Calculated properties

DFT-r2SCAN gives K2NaCoH6 (Fm-3m) a number of 3p electrons per potassium atom in filled states of 6.0, an occupied K 3p band centre relative to the VBM of -13.11 eV, a number of 3d electrons per cobalt atom in filled states of 7.9, an occupied Co 3d band centre relative to the VBM of -0.54 eV, a number of 1s electrons per hydrogen atom in filled states of 1.4 and an occupied H 1s band centre relative to the VBM of -2.43 eV.

DFT-r2SCAN gives Zr2CuGeSi3 (Cmcm) a number of 4d electrons per zirconium atom in filled states of 3.3, an occupied Zr 4d band center relative to the Fermi level of -2.52 eV, a number of 3d electrons per copper atom in filled states of 9.7, an occupied Cu 3d band center relative to the Fermi level of -3.67 eV, a number of 4s electrons per germanium atom in filled states of 1.3 and an occupied Ge 4s band center relative to the Fermi level of -8.80 eV.

DFT-r2SCAN predicts that Rb2YOsO6 (Fm-3m) has a number of 2p electrons per oxygen atom in filled states of 4.9 and an occupied O 2p band center relative to the Fermi level of -3.53 eV.

DFT-r2SCAN predicts that Y7Ga2Te2 (Imm2) has a number of 5s electrons per tellurium atom in filled states of 1.6, an occupied Te 5s band center relative to the Fermi level of -12.57 eV, a number of 5p electrons per tellurium atom in filled states of 4.5 and an occupied Te 5p band center relative to the Fermi level of -4.33 eV.

r2SCAN+U predicts that LiTlNiF6 (P4_2nm) has a number of 2p electrons per fluorine atom in filled states of 5.7 and an occupied F 2p band centre relative to the VBM of -2.56 eV.

r2SCAN+rVV10 gives C14H18Cl2N2O2Pd (P2_1/c) a number of 2p electrons per carbon atom in filled states of 2.8, an occupied C 2p band centre relative to the VBM of -5.38 eV, a number of 2p electrons per oxygen atom in filled states of 4.2, an occupied O 2p band centre relative to the VBM of -5.01 eV, a number of 3p electrons per chlorine atom in filled states of 5.5 and an occupied Cl 3p band centre relative to the VBM of -2.27 eV.

DFT-r2SCAN gives TiNbNi (Fmmm) a number of 3d electrons per titanium atom in filled states of 2.8, an occupied Ti 3d band center relative to the Fermi level of -1.60 eV, a number of 4d electrons per niobium atom in filled states of 4.4, an occupied Nb 4d band center relative to the Fermi level of -2.03 eV, a number of 3d electrons per nickel atom in filled states of 8.7 and an occupied Ni 3d band center relative to the Fermi level of -2.67 eV.

r2SCAN+rVV10 gives RhSF (P3m1) a number of 4d electrons per rhodium atom in filled states of 7.7, an occupied Rh 4d band centre relative to the VBM of -2.60 eV, a number of 3p electrons per sulfur atom in filled states of 4.0, an occupied S 3p band centre relative to the VBM of -4.17 eV, a number of 2p electrons per fluorine atom in filled states of 5.6 and an occupied F 2p band centre relative to the VBM of -5.05 eV.

DFT-r2SCAN gives ZrIrCuSn (F-43m) a number of 5s electrons per tin atom in filled states of 1.3, an occupied Sn 5s band centre relative to the VBM of -8.74 eV, a number of 5p electrons per tin atom in filled states of 3.1 and an occupied Sn 5p band centre relative to the VBM of -4.00 eV.

DFT-r2SCAN gives Ti3Mn2Rh (P4/mmm) a number of 3d electrons per titanium atom in filled states of 2.9, an occupied Ti 3d band center relative to the Fermi level of -2.03 eV, a number of 3d electrons per manganese atom in filled states of 6.0, an occupied Mn 3d band center relative to the Fermi level of -1.63 eV, a number of 4d electrons per rhodium atom in filled states of 8.3 and an occupied Rh 4d band center relative to the Fermi level of -3.45 eV.

DFT-r2SCAN gives Sr2Pd3As5 (Ibam) a number of 4d electrons per palladium atom in filled states of 9.3, an occupied Pd 4d band center relative to the Fermi level of -3.45 eV, a number of 4s electrons per arsenic atom in filled states of 1.7, an occupied As 4s band center relative to the Fermi level of -11.15 eV, a number of 4p electrons per arsenic atom in filled states of 3.7 and an occupied As 4p band center relative to the Fermi level of -3.67 eV.

r2SCAN+rVV10 predicts that AgTaO(SeO3)2 (Cmcm) has a number of 2p electrons per oxygen atom in filled states of 4.8 and an occupied O 2p band centre relative to the VBM of -3.91 eV.

r2SCAN+rVV10 gives LiPa2Br11 (Ibam) a number of 6d electrons per protactinium atom in filled states of 2.6, a number of 5f electrons per protactinium atom in filled states of 1.6, an occupied Pa 5f band centre relative to the VBM of -1.16 eV, a number of 4p electrons per bromine atom in filled states of 5.2 and an occupied Br 4p band centre relative to the VBM of -1.50 eV.

r2SCAN+rVV10 predicts that TlInSnBr4 (Cmcm) has a number of 6s electrons per thallium atom in filled states of 2.0, an occupied Tl 6s band centre relative to the VBM of -5.64 eV, a number of 6p electrons per thallium atom in filled states of 0.7, a number of 5s electrons per indium atom in filled states of 1.9, an occupied In 5s band centre relative to the VBM of -3.89 eV and a number of 5p electrons per indium atom in filled states of 0.7.

DFT-r2SCAN predicts that Hf2Zr7 (P-62m) has a number of 5d electrons per hafnium atom in filled states of 3.1, an occupied Hf 5d band center relative to the Fermi level of -1.55 eV, a number of 4d electrons per zirconium atom in filled states of 3.1 and an occupied Zr 4d band center relative to the Fermi level of -1.56 eV.

DFT-r2SCAN predicts that Sc6ZnAs2 (P-62m) has a number of 4p electrons per arsenic atom in filled states of 4.1 and an occupied As 4p band center relative to the Fermi level of -3.66 eV.

r2SCAN+rVV10 predicts that KTcBr3 (C2/m) has a number of 3p electrons per potassium atom in filled states of 6.0, an occupied K 3p band centre relative to the VBM of -13.97 eV, a number of 4d electrons per technetium atom in filled states of 5.9, an occupied Tc 4d band centre relative to the VBM of -3.06 eV, a number of 4p electrons per bromine atom in filled states of 5.5 and an occupied Br 4p band centre relative to the VBM of -3.74 eV.

DFT-r2SCAN predicts that ScGe2 (Cmcm) has a number of 3d electrons per scandium atom in filled states of 2.0, an occupied Sc 3d band center relative to the Fermi level of -1.93 eV, a number of 4s electrons per germanium atom in filled states of 1.4, an occupied Ge 4s band center relative to the Fermi level of -8.30 eV, a number of 4p electrons per germanium atom in filled states of 2.8 and an occupied Ge 4p band center relative to the Fermi level of -3.03 eV.

r2SCAN+rVV10 gives C6H6AgLiN4 (P2_1/c) a number of 1s electrons per hydrogen atom in filled states of 0.6 and an occupied H 1s band centre relative to the VBM of -5.69 eV.

DFT-r2SCAN predicts that La6GaSn2 (P-62m) has a number of 4p electrons per gallium atom in filled states of 2.2, an occupied Ga 4p band center relative to the Fermi level of -1.10 eV, a number of 5s electrons per tin atom in filled states of 1.4, an occupied Sn 5s band center relative to the Fermi level of -6.88 eV, a number of 5p electrons per tin atom in filled states of 3.0 and an occupied Sn 5p band center relative to the Fermi level of -1.55 eV.

r2SCAN+rVV10 gives K2UOSe3 (Immm) a number of 2p electrons per oxygen atom in filled states of 4.4, an occupied O 2p band centre relative to the VBM of -4.33 eV, a number of 4p electrons per selenium atom in filled states of 4.6 and an occupied Se 4p band centre relative to the VBM of -1.41 eV.

DFT-r2SCAN gives Sc4PdCu2In (R-3m) a number of 5s electrons per indium atom in filled states of 1.3, an occupied In 5s band center relative to the Fermi level of -6.15 eV, a number of 5p electrons per indium atom in filled states of 2.9 and an occupied In 5p band center relative to the Fermi level of -2.36 eV.

DFT-r2SCAN predicts that Sc4Pt2Au (R-3m) has a number of 3d electrons per scandium atom in filled states of 1.8, an occupied Sc 3d band center relative to the Fermi level of -2.43 eV, a number of 5d electrons per platinum atom in filled states of 9.0, an occupied Pt 5d band center relative to the Fermi level of -3.97 eV, a number of 5d electrons per gold atom in filled states of 9.5 and an occupied Au 5d band center relative to the Fermi level of -5.49 eV.

DFT-r2SCAN gives CsCo2P2 (I4/mmm) a number of 5p electrons per cesium atom in filled states of 5.9, an occupied Cs 5p band center relative to the Fermi level of -9.94 eV, a number of 3d electrons per cobalt atom in filled states of 8.0, an occupied Co 3d band center relative to the Fermi level of -2.59 eV, a number of 3p electrons per phosphorus atom in filled states of 3.8 and an occupied P 3p band center relative to the Fermi level of -4.20 eV.

r2SCAN+rVV10 gives C18H15NO3 (P-1) a number of 2p electrons per nitrogen atom in filled states of 3.5 and an occupied N 2p band centre relative to the VBM of -5.33 eV.

r2SCAN+rVV10 predicts that Ba2TeSe5 (Cm) has a number of 5p electrons per barium atom in filled states of 6.0, an occupied Ba 5p band centre relative to the VBM of -13.15 eV, a number of 5s electrons per tellurium atom in filled states of 1.9, an occupied Te 5s band centre relative to the VBM of -11.24 eV, a number of 5p electrons per tellurium atom in filled states of 3.9 and an occupied Te 5p band centre relative to the VBM of -3.12 eV.

DFT-r2SCAN predicts that SrCa2Pd8Pt (R-3m) has a number of 4d electrons per palladium atom in filled states of 9.4, an occupied Pd 4d band center relative to the Fermi level of -2.59 eV, a number of 5d electrons per platinum atom in filled states of 9.2 and an occupied Pt 5d band center relative to the Fermi level of -3.08 eV.

DFT-r2SCAN predicts that Ti5RuRh4 (P4/mmm) has a number of 3d electrons per titanium atom in filled states of 2.8, an occupied Ti 3d band center relative to the Fermi level of -2.91 eV, a number of 4d electrons per ruthenium atom in filled states of 7.4, an occupied Ru 4d band center relative to the Fermi level of -3.32 eV, a number of 4d electrons per rhodium atom in filled states of 8.3 and an occupied Rh 4d band center relative to the Fermi level of -3.67 eV.

DFT-r2SCAN gives YMg2Ag (Cmcm) a number of 4d electrons per yttrium atom in filled states of 2.5, an occupied Y 4d band center relative to the Fermi level of -1.49 eV, a number of 4d electrons per silver atom in filled states of 9.8 and an occupied Ag 4d band center relative to the Fermi level of -5.54 eV.

DFT-r2SCAN gives Na3U2PuN6 (C2/m) a number of 6d electrons per uranium atom in filled states of 1.9, an occupied U 6d band centre relative to the VBM of -3.76 eV, a number of 5f electrons per uranium atom in filled states of 2.6, an occupied U 5f band centre relative to the VBM of -2.07 eV, a number of 6d electrons per plutonium atom in filled states of 1.7 and an occupied Pu 6d band centre relative to the VBM of -3.34 eV.

DFT-r2SCAN gives BaCoIn6 (P4/mmm) a number of 5p electrons per indium atom in filled states of 2.2 and an occupied In 5p band center relative to the Fermi level of -3.08 eV.

DFT-r2SCAN predicts that AFI-type SiO2 has a number of 3p electrons per silicon atom in filled states of 0.9, an occupied Si 3p band centre relative to the VBM of -4.72 eV, a number of 2p electrons per oxygen atom in filled states of 5.2 and an occupied O 2p band centre relative to the VBM of -2.84 eV.